compound & space group & system & functional & remark & result \\
\hline
cubic Y2O3 & Ia-3 & Ge on Y's site next to interstitial H, charge +2, on the Y site with 6 O at 2.25 to 2.33 Å, atom: Y with 6 O at 2.22 to 2.42 Å and 1 H at 2.33 Å, 2.3 Å from the defect & HSE06 ΔSCF on r²SCAN geometries & such values missed their lab check, which had only other elements & core-level Y 3d binding-energy shift (relative to the same site in the perfect crystal) 0.75 eV; core-level Y 3d binding-energy shift (relative to the mean over Y's sites in the perfect crystal) 0.72 eV \\
HfZrO$_4$ & #7 & F$_{O}$–Y$_{Zr}$, polar orthorhombic phase, Hf and Zr in alternate (001) planes, charge -2, on the O site with 2 Zr at 2.04 to 2.16 Å and 1 Hf at 2.13 Å, atom: Y with 1 F at 2.19 Å and 6 O at 2.21 to 2.41 Å, part of the defect & HSE06 ΔSCF on r²SCAN geometries & such values missed their lab check, which had only other elements & core-level Y 3d binding-energy shift (relative to Y on Hf's site at charge -1) -0.24 eV \\
m-ZrO$_2$ & - & Ti$_{Zr}$–Y$_{Zr}$, charge -1, atom: Y with 7 O at 2.17 to 2.36 Å, part of the defect & HSE06 ΔSCF on r²SCAN geometries & such values missed their lab check, which had only other elements & core-level Y 3d binding-energy shift (relative to Y on Zr's site at charge -1) 0.21 eV \\
hexagonal La2O3 & P-3m1 & Sr on La's site next to Y on La's site, charge -1, atom: Y with 7 O at 2.22 to 2.76 Å, part of the defect & PBEsol ΔSCF on r²SCAN geometries & such values missed their lab check, which had only other elements & core-level Y 3d binding-energy shift (relative to Y on La's site at charge 0) -0.16 eV \\
monoclinic HfO2 & P21/c & Lu on Hf's site next to Y on Hf's site, charge 0, atom: Y with 7 O at 2.16 to 3.02 Å, part of the defect & HSE06 ΔSCF on r²SCAN geometries & such values missed their lab check, which had only other elements & core-level Y 3d binding-energy shift (relative to Y on Hf's site at charge -1) 0.57 eV \\